triclinic P1 S4 Sc1 (P-1); GLLB-SC; mh* (harmonic average over directions) 1.299 m_e